Computed values

HSE run on MgBi4O8 (space group P-1), substitutional F impurity at the O site (next to 3 Bi), 1 in 16 (remark: doubtful: it includes the strain energy of another functional's geometry) finished: substitution energy = -1.67 eV
GGA-PBEsol run on Hf3PTe3 (space group P21/m), substitutional I impurity at the Te site (4-fold site), 1 in 12 finished: substitution energy = 0.14 eV
HSE run on VRuPtNi (space group Pmmm), substitutional Nb impurity at the vanadium site, 1 in 8 finished: substitution energy = -0.53 eV
GGA-PBEsol run on Rh2Ni2AsP (space group P4mm), substitutional Co impurity at the As site, 1 in 4 finished: substitution energy = 2.75 eV
r²SCAN run on In5Al2As7 (space group I-4m2), Cd substituting for In (site 3 of 3), 1 in 10 finished: substitution energy = 1.09 eV
r2SCAN+rVV10 run on YTlSSe (space group P63mc), substitutional P impurity at the Se site, 1 in 8 (remark: doubtful: it includes the strain energy of another functional's geometry) finished: substitution energy = 2.69 eV
PET-OMat-S (machine-learned potential) run on L12 Pd3Sn (space group Pm-3m), Ti substituting for Sn, 1 in 8 finished: substitution energy = -0.47 eV
GGA-PBEsol run on lithium niobate-type zinc metagermanate, substitutional Te impurity at the Zn site, 1 in 8 (remark: doubtful: two programs disagree under PBEsol) finished: substitution energy = 4.75 eV
r²SCAN run on MgCd5S6 (space group P3m1), substitutional As impurity at the S site (site 2 of 6), 1 in 18 finished: substitution energy = 2.59 eV
r²SCAN run on YAg8Al4 (space group C2/m), substitutional Pb impurity at the Ag site (12-fold site), 1 in 16 (remark: doubtful: it includes the strain energy of another functional's geometry) finished: substitution energy = 1.17 eV
r2SCAN+rVV10 run on beta-InSe (space group P63/mmc), Ta substituting for Se, 1 in 16 finished: substitution energy = 5.40 eV
r²SCAN run on HfSn3O8 (space group Cm), substitutional In impurity at the Sn site (site 1 of 3), 1 in 9 finished: substitution energy = 2.33 eV
PET-OMat-S (machine-learned potential) run on Ti3Se2 (space group I4/mmm), substitutional Cl impurity at the Se site, 1 in 10 (remark: doubtful: it includes the strain energy of another functional's geometry) finished: substitution energy = 0.10 eV
GGA-PBEsol run on Ba3TiFe2O9 (space group P-3m1), substitutional Zn impurity at the Fe site (site 3 of 3), 1 in 4 finished: substitution energy = 0.47 eV
GGA-PBEsol run on Rb5Hg19 (space group I4/m), substitutional Cd impurity at the Hg site (4-fold site), 1 in 19 finished: substitution energy = 0.29 eV
HSE run on anti-CdI2-type dititanium oxide, substitutional Al impurity at the Ti site, 1 in 18 finished: substitution energy = 0.83 eV
AM05 run on Ge5Si7 (space group P2), Ga substituting for Ge (site 1 of 3), 1 in 10 (remark: doubtful: it includes the strain energy of another functional's geometry) finished: substitution energy = 0.45 eV
HSE run on Mg2Th (space group Fd-3m), K substituting for Th, 1 in 8 finished: substitution energy = 1.35 eV
r2SCAN+D3(BJ)-ATM run on beta-gallium selenide, substitutional Ir impurity at the Ga site, 1 in 16 (remark: doubtful: it includes the strain energy of another functional's geometry) finished: substitution energy = 2.71 eV
GGA-PBEsol run on TaW2MoP4 (space group P-6m2), substitutional Cl impurity at the P site (next to 3 Ta and 3 W), 1 in 16 finished: substitution energy = 3.04 eV
GGA-PBEsol run on Rh2InSi (space group P4/mmm), substitutional Sn impurity at the In site, 1 in 8 finished: substitution energy = 0.43 eV
vdW-DF3-opt1 run on γ-molybdenum monocarbide (space group P-6m2), substitutional Bi impurity at the Mo site, 1 in 18 (remark: doubtful: it includes the strain energy of another functional's geometry) finished: substitution energy = 7.44 eV
PET-OMat-S (machine-learned potential) run on Ga3Al2P4Sb (space group Cm), Mg substituting for Al (next to 4 P), 1 in 6 finished: substitution energy = 0.32 eV
PET-MAD-S 1.6 (machine-learned potential) run on Sc4AsTe3 (space group I4/mmm), substitutional Br impurity at the Te site (site 1 of 2), 1 in 12 finished: substitution energy = 0.22 eV